{"compound": "ZnSrAsBr", "space_group": "R-3m", "method": "r2SCAN+rVV10", "E_form [eV atom⁻¹]": -1.37}
{"compound": "hcp Eu", "method": "r²SCAN", "E_form [eV atom⁻¹]": 0.01}
{"compound": "CoCePH", "space_group": "P4/nmm", "method": "r²SCAN", "E_form [eV atom⁻¹]": -0.98}
{"compound": "Sn3Rh9Ca3Si2", "space_group": "P-62m", "method": "r²SCAN", "E_form [eV atom⁻¹]": -0.73}
{"compound": "AlTiZr", "space_group": "P63/mmc", "method": "r²SCAN", "E_form [eV atom⁻¹]": -0.36}
{"compound": "Pt5Rh", "space_group": "P4/mmm", "method": "r²SCAN", "E_form [eV atom⁻¹]": -0.01}
{"compound": "Ti2Zn3O7", "space_group": "Cmc21", "method": "r²SCAN", "E_form [eV atom⁻¹]": -2.42}
{"compound": "SnV4Nb", "space_group": "F-43m", "method": "r²SCAN", "E_form [eV atom⁻¹]": -0.02}
{"compound": "ZrTe2At2", "space_group": "P-1", "method": "r2SCAN+rVV10", "E_form [eV atom⁻¹]": -0.71}
{"compound": "AlCuY", "space_group": "Pnma", "method": "r²SCAN", "E_form [eV atom⁻¹]": -0.46}
{"compound": "Sn2CaSr2", "space_group": "P4/mbm", "method": "r²SCAN", "E_form [eV atom⁻¹]": -0.72}
{"compound": "KCaRuCl6", "space_group": "P-31c", "method": "r2SCAN+rVV10", "E_form [eV atom⁻¹]": -1.78}
{"compound": "Fe3B", "space_group": "Cmcm", "method": "r²SCAN", "E_form [eV atom⁻¹]": -0.17}
{"compound": "Al2Au8Ti", "space_group": "C2/m", "method": "r²SCAN", "E_form [eV atom⁻¹]": -0.24}
{"compound": "Cs2Na2B10O17", "space_group": "C2/c", "method": "r²SCAN", "E_form [eV atom⁻¹]": -2.57}
{"compound": "PtNi4Nb", "space_group": "F-43m", "method": "r²SCAN", "E_form [eV atom⁻¹]": -0.36}
{"compound": "AgRh5Mg6", "space_group": "Cmmm", "method": "r²SCAN", "E_form [eV atom⁻¹]": -0.46}
{"compound": "Pu2NaF8", "space_group": "P-1", "method": "r2SCAN+U", "E_form [eV atom⁻¹]": -3.87}
{"compound": "Pt3YBa4O12", "space_group": "C2/m", "method": "r²SCAN", "E_form [eV atom⁻¹]": -2.12}
{"compound": "Sn3AgTi5", "space_group": "P63/mcm", "method": "r²SCAN", "E_form [eV atom⁻¹]": -0.33}
{"compound": "Y4PNSe2", "space_group": "P2/m", "method": "r²SCAN", "E_form [eV atom⁻¹]": -1.94}
{"compound": "TaCuO3F", "space_group": "P-1", "method": "r2SCAN+U", "E_form [eV atom⁻¹]": -2.48}
{"compound": "CrCu2Na2Te4", "space_group": "C2/m", "method": "r²SCAN", "E_form [eV atom⁻¹]": -0.54}
{"compound": "C3H5N5O3Zn", "space_group": "Cc", "method": "r2SCAN+rVV10", "E_form [eV atom⁻¹]": -0.59}
{"compound": "Zn2Co3Ge", "space_group": "C2/m", "method": "r²SCAN", "E_form [eV atom⁻¹]": -0.02}
{"compound": "Pd2BaSe4", "space_group": "P21/m", "method": "r2SCAN+rVV10", "E_form [eV atom⁻¹]": -0.93}
{"compound": "In21Pd10Pr4", "space_group": "C2/m", "method": "r²SCAN", "E_form [eV atom⁻¹]": -0.64}
{"compound": "C7H5ClN2O3", "space_group": "P21/c", "method": "r2SCAN+rVV10", "E_form [eV atom⁻¹]": -0.22}
{"compound": "CoZnSi2O6", "space_group": "Pbca", "method": "r2SCAN+U", "E_form [eV atom⁻¹]": -2.46}
{"compound": "Na3Cr(CO3)(PO4)", "space_group": "P21/m", "method": "r2SCAN+U", "E_form [eV atom⁻¹]": -2.20}
{"compound": "C12H12N10O10S2Zn", "space_group": "P-1", "method": "r2SCAN+rVV10", "E_form [eV atom⁻¹]": -0.23}
{"compound": "PdRhScSb", "space_group": "F-43m", "method": "r²SCAN", "E_form [eV atom⁻¹]": -0.82}